DFT results

Crystal & Case & Theory & Remark & Shortest bond length Ta-O [Å] & Longest bond length Ta-O [Å] \\
\hline
amorphous Ta$_2$O$_5$ surface at a coverage of 4.7 OH per nm² & surface Ta atom (bonded to 6 O; 3.8 Å below the adsorbate-free surface's top heavy atom) beside the adsorbed product of the step O-H* + O-Ta(NtBu)(NEt2)2* → (O)2Ta(NtBu)(NEt2)* + HNEt2 (earlier: Ta(NtBu)(NEt2)3 binds at O-H and loses NEt2 as HNEt2), at a coverage of 0.79/nm² & r2SCAN+rVV10 & one small patch, and a learned potential made the glass; the surface is metastable, as it has a lower form; the product may have lower forms & 1.86 & 2.38 \\